thermal ALD of TiN on N/Ti-terminated TiN(100) from Ti(N(CH3)2)2Cl2, then (CH3)2NNH2, doses: 10 Pa for 2 s then 100 Pa for 10 s, with 5 s purges / a mean-field microkinetic model on rev-vdW-DF2 (worse than guessing on published processes) (remark: this model missed its lab check; the model lacks some of a nitride's states, so a lack of growth may be false; growth from the precursor alone may be false; the model has no sink for the precursor's carbon, so any that stays limits growth; whether it grows is reversed if a metal atom can join or leave the film with one halogen; no growth of TiN; that may be false, as this functional puts deposition too far uphill) / net N GPC at 100 °C: 0.00 atoms/nm² / net Ti GPC at 100 °C: 0.00 atoms/nm² / net N GPC at 200 °C: 0.00 atoms/nm² / net Ti GPC at 200 °C: 0.00 atoms/nm² / net N GPC at 300 °C: 0.00 atoms/nm² / net Ti GPC at 300 °C: 0.00 atoms/nm²
amorphous Ga-Zn oxide (Ga:Zn = 1:2), O atom (bonded to 2 Ga and 1 Zn; 3.23 Å from the defect) at interstitial H (charge +1; as a hydroxyl; nearest metals Ga at 2.3 Å, Zn at 2.4 Å, Ga at 2.4 Å, Ga at 2.6 Å and Zn at 2.7 Å) / HSE06 on r²SCAN geometries (remark: such values missed their lab check; a learned potential made the glass) / C_Q(¹⁷O): 5.88 MHz
(100) surface of Si0.5Ge0.5 with each dimer capped by OH at silicon and H at germanium, the groups alternating sides along the row, surface O atom (bonded to Si, and to Al of the adsorbate; level with the adsorbate-free surface's top heavy atom) beside the adsorbed product of the step O-H* + AlMe3 → O-AlMe2* + CH4, θ = 0.82 nm⁻² / PBEsol ΔSCF on r²SCAN+rVV10 geometries (remark: its lab check passed, but had no case like this; one random arrangement of the alloy; the product may have lower forms) / O 1s core ionization energy (relative to the vacuum level of the surface with no adsorbate, calibrated using one experimental peak): 535.41 eV
In-Ga-O in the amorphous phase (In:Ga at. ratio 1:1), O atom (neighbours Ga at 1.85 Å (which has 4 O), Ga at 1.88 Å (5 O), In at 2.00 Å (5 O); 2.44 Å from the defect) at interstitial H (charge -1; as H on metal; nearest metals Ga at 1.8 Å, In at 2.1 Å, In at 2.3 Å, In at 3.0 Å and Ga at 3.3 Å) / r²SCAN ΔSCF (remark: not checked against measurements; a learned potential made the glass; usually not the lowest form at this charge; without the cell's charged background, about 0.2 eV higher per unit of positive charge) / O 1s chemical shift in binding energy, referenced to the average of all O sites in the defect-free film: -0.53 eV